## otherwise H-covered Si(001)-2×1, reaction Si3H8(g) → Si2H5* + SiH3* (dissociative adsorption) at the two atoms of one dimer (bare Ge and bare Ge), 2.36 nm² cell
transition-state theory on ωB97M-V//r2SCAN+rVV10 results
remark: r2SCAN+rVV10 missed its lab check on barriers
log10 of the number of barrier crossings per second per free site from the gas at 1 Torr, 400 °C: 1.8
log10 of the number of barrier crossings per second per free site from the gas at 1 Torr, 600 °C: 1.5
log10 of the number of barrier crossings per second per free site from the gas at 1 Torr, 800 °C: 1.3
log10 of the number of barrier crossings per second per free site from the gas at 1 Torr, 1000 °C: 1.3
lg(k/s⁻¹), adsorbed state → TS, at 400 °C: 8.5
lg(k/s⁻¹), adsorbed state → TS, at 600 °C: 9.2

## chlorine-passivated Si(100)-2×1 surface with one chlorine atom on each dimer atom, etch step (*Si)2(*SiCl)SiCl + HCl(g) → (*Si)2SiCl2 + *SiHCl (HCl breaking the Si-Si dimer bond; biaxially strained by -2%), simulation cell of 1.14 nm²
transition-state theory on r2SCAN+rVV10 results
remark: this method missed its lab check on barriers
decadic logarithm of the barrier-crossing frequency per vacant site in s⁻¹ from the gas at 1 Torr and 25 °C: -24.9
decadic logarithm of the barrier-crossing frequency per vacant site in s⁻¹ from the gas at 1 Torr and 250 °C: -13.2
decadic logarithm of the barrier-crossing frequency per vacant site in s⁻¹ from the gas at 1 Torr and 600 °C: -6.8
log₁₀[k(25 °C)/s⁻¹] for reaction from the adsorbed complex: -19.0
log₁₀[k(250 °C)/s⁻¹] for reaction from the adsorbed complex: -6.4

## amorphous Si2N2O with 1.7 NH2, 3.4 OH and 3.4 NH per nm², reaction NH2* + H2O2 → OOH* + NH3 (surface group's replacement), A = 1.18 nm² per surface cell
transition-state theory on rev-vdW-DF2//r2SCAN+rVV10 results
remark: not checked against measurements; its edge-sharing tetrahedra may be unusually reactive; one patch of a glass that a learned potential made
log10 of the number of barrier crossings per second per free site from the gas at 1 Torr, 100 °C: -1.0
log10 of the number of barrier crossings per second per free site from the gas at 1 Torr, 200 °C: -0.8
log10 of the number of barrier crossings per second per free site from the gas at 1 Torr, 300 °C: -0.7
log10 of the number of barrier crossings per second per free site from the gas at 1 Torr, 400 °C: -0.6
lg(k/s⁻¹), adsorbed state → TS, at 100 °C: 1.7
lg(k/s⁻¹), adsorbed state → TS, at 200 °C: 3.7

## α-quartz SiO2(0001) slab at a geminal hydroxyl coverage of 9.7 OH/nm², etch step (*O)2SiF2 + MeOH(g) → (*O)SiF2(OCH3) + *OH (MeOH breaking the Si-O back bond), simulation cell of 1.44 nm²
transition-state theory on rev-vdW-DF2//r2SCAN+rVV10 results
remark: r2SCAN+rVV10 missed its lab check on barriers; a higher saddle may lie on the way
decadic logarithm of the barrier-crossing frequency per vacant site in s⁻¹ from the gas at 1 Torr and 250 °C: -3.4
decadic logarithm of the barrier-crossing frequency per vacant site in s⁻¹ from the gas at 1 Torr and 600 °C: -1.6
log₁₀[k(25 °C)/s⁻¹] for reaction from the adsorbed complex: -7.7
log₁₀[k(250 °C)/s⁻¹] for reaction from the adsorbed complex: 0.5
log₁₀[k(600 °C)/s⁻¹] for reaction from the adsorbed complex: 4.8

## slab of Ge(111) whose top-layer atoms are each capped with one H, etch step (*Ge)2GeF2 + HF(g) → (*Ge)GeF3 + *GeH (HF breaking the Ge-Ge back bond; once the site has reacted with 1 HF), simulation cell of 1.25 nm²
transition-state theory on r2SCAN+rVV10 results
remark: this method missed its lab check on barriers
decadic logarithm of the barrier-crossing frequency per vacant site in s⁻¹ from the gas at 1 Torr and 25 °C: -15.3
decadic logarithm of the barrier-crossing frequency per vacant site in s⁻¹ from the gas at 1 Torr and 250 °C: -7.6
decadic logarithm of the barrier-crossing frequency per vacant site in s⁻¹ from the gas at 1 Torr and 600 °C: -3.3
log₁₀[k(25 °C)/s⁻¹] for reaction from the adsorbed complex: -12.4
log₁₀[k(250 °C)/s⁻¹] for reaction from the adsorbed complex: -1.9
log₁₀[k(600 °C)/s⁻¹] for reaction from the adsorbed complex: 3.8

## β-Si3N4(0001) with 6.0 NH2 and 6.0 NH per nm², etch step (*N)2(*NH)SiF + HF(g) → (*N)2SiF2···*NH2 (HF adding across the Si-N back bond (to *NH); biaxially strained by +4%), 1.62 nm² cell
transition-state theory on r2SCAN+rVV10 results
remark: this method missed its lab check on barriers; a higher saddle may lie on the way
decadic logarithm of the barrier-crossing frequency per vacant site in s⁻¹ from the gas at 1 Torr and 250 °C: -2.3
decadic logarithm of the barrier-crossing frequency per vacant site in s⁻¹ from the gas at 1 Torr and 600 °C: -0.4
log₁₀[k(25 °C)/s⁻¹] for reaction from the adsorbed complex: -7.8
log₁₀[k(250 °C)/s⁻¹] for reaction from the adsorbed complex: 0.9
log₁₀[k(600 °C)/s⁻¹] for reaction from the adsorbed complex: 5.5

## bare Mo(110) surface, etch step CF4(g) → CF3 (on 3 Mo) + F (on 3 Mo) (CF4 breaking its C-F bond), surface area of 1.12 nm² per cell
transition-state theory on rev-vdW-DF2//r2SCAN+rVV10 results
remark: not checked against measurements
common logarithm of the reaction frequency per free site in s⁻¹ at 25 °C, gas supplied at 1 Torr: -12.2
common logarithm of the reaction frequency per free site in s⁻¹ at 250 °C, gas supplied at 1 Torr: -5.4
common logarithm of the reaction frequency per free site in s⁻¹ at 600 °C, gas supplied at 1 Torr: -1.5
log10 of the rate coefficient in s⁻¹ for crossing the activation barrier from the adsorbed state, 25 °C: -3.9

## anatase TiO2 (101) surface without adsorbates, etch step CH2F2(g) → CH2F (on 1 O and 1 Ti) + F (on 1 Ti) (CH2F2 breaking its C-F bond), simulation cell of 1.16 nm²
transition-state theory on HSE06-D3(BJ)//r2SCAN+rVV10 results
remark: not checked against measurements
decadic logarithm of the barrier-crossing frequency per vacant site in s⁻¹ from the gas at 1 Torr and 25 °C: -15.9
decadic logarithm of the barrier-crossing frequency per vacant site in s⁻¹ from the gas at 1 Torr and 250 °C: -8.4
decadic logarithm of the barrier-crossing frequency per vacant site in s⁻¹ from the gas at 1 Torr and 600 °C: -4.2
log₁₀[k(25 °C)/s⁻¹] for reaction from the adsorbed complex: -13.2
log₁₀[k(250 °C)/s⁻¹] for reaction from the adsorbed complex: -2.5
log₁₀[k(600 °C)/s⁻¹] for reaction from the adsorbed complex: 3.3

## AlN(000-1)-(2×2)-Al_ad, clean surface, reaction H2(g) → H* + H* (dissociative adsorption; H goes to the Al adatom and H to the N rest atom) at an adatom and the nearest rest atom (bare Al and bare N), A = 1.00 nm² per surface cell
transition-state theory on HSE06-D3(BJ)//r2SCAN+rVV10 results
remark: r2SCAN+rVV10 missed its lab check on barriers
log10 of the number of barrier crossings per second per free site from the gas at 1 Torr, 1100 °C: 3.2
log10 of the number of barrier crossings per second per free site from the gas at 1 Torr, 1350 °C: 3.3
log10 of the number of barrier crossings per second per free site from the gas at 1 Torr, 1600 °C: 3.4

## 4H-SiC(000-1):H surface, reaction SiH3(g) + H* → SiH4(g) (abstraction by a radical) at a surface C atom, in-plane supercell area of 0.98 nm²
transition-state theory on r2SCAN+rVV10 results
remark: this method missed its lab check on barriers
log10 of the number of barrier crossings per second per free site from the gas at 1 Torr and 1100 °C: 3.4
log10 of the number of barrier crossings per second per free site from the gas at 1 Torr and 1350 °C: 3.7
log10 of the number of barrier crossings per second per free site from the gas at 1 Torr and 1600 °C: 4.0

## clean (2×1)-reconstructed Si0.75Ge0.25(001), reaction SiH4(g) → SiH3* + H* (dissociative adsorption) at the two atoms of one dimer (bare Si and bare Si), A = 2.41 nm² per surface cell
transition-state theory on HSE06-D3(BJ)//r2SCAN+rVV10 results
remark: r2SCAN+rVV10 missed its lab check on barriers; one random arrangement of the alloy
log10 of the number of barrier crossings per second per free site from the gas at 1 Torr, 400 °C: 3.8
log10 of the number of barrier crossings per second per free site from the gas at 1 Torr, 600 °C: 3.6
log10 of the number of barrier crossings per second per free site from the gas at 1 Torr, 800 °C: 3.6
log10 of the number of barrier crossings per second per free site from the gas at 1 Torr, 1000 °C: 3.6
lg(k/s⁻¹), adsorbed state → TS, at 400 °C: 9.6
lg(k/s⁻¹), adsorbed state → TS, at 600 °C: 10.2

## otherwise H-covered diamond(001)-2×1, reaction C2H4(g) → C2H4* (addition to dangling bonds; one C atom bonds to the bare site) at a bare C atom, a neighbouring C bears H, 1.01 nm² cell
transition-state theory on HSE06-D3(BJ)//r2SCAN+rVV10 results
remark: r2SCAN+rVV10 missed its lab check on barriers
log10 of the number of barrier crossings per second per free site from the gas at 1 Torr, 700 °C: 2.3
log10 of the number of barrier crossings per second per free site from the gas at 1 Torr, 900 °C: 2.4
log10 of the number of barrier crossings per second per free site from the gas at 1 Torr, 1100 °C: 2.5